Calculated properties

crystal & symmetry & system & theory & distance between I and its nearest neighbor Te in the +1 charge state [angstrom] & off-center distance of the I dopant, charge state +1 [angstrom] \\
\hline
trigonal Te & P3121 & I on Te's site & DD-RSH-CAM & 3.04 & 0.34 \\